{"compound": "CuSnIrS4", "space_group": "P4_122", "system": "temperature: 300", "method": "r2SCAN+rVV10", "lattice thermal conductivity along c at 300 K by the Boltzmann equation in r2SCAN [W/(m K)]": 8.78}